Compound	Symmetry	Case	Functional	Remark	Formation energy [eV]
CrTiWN3	P3m1	neutral O interstitial, 24-atom cell, from the pure elements	PBEsol	doubtful	3.0